{"formula": "indium-doped wurtzite ZnO (8.33% of the cation sites) with 4.17% compensating cation vacancies", "case": "zero stress, one Zn₄₂In₄O₄₈ special quasirandom structure (SQS)", "xc": "r2SCAN+rVV10", "mean basal-plane Born effective charge of Zn (⊥ c) [e]": 2.10, "mean c-axis Born effective charge of Zn [e]": 2.12, "mean basal-plane Born effective charge of In (⊥ c) [e]": 2.87, "mean c-axis Born effective charge of In [e]": 3.24, "mean basal-plane Born effective charge of O (⊥ c) [e]": -2.07, "mean c-axis Born effective charge of O [e]": -2.13}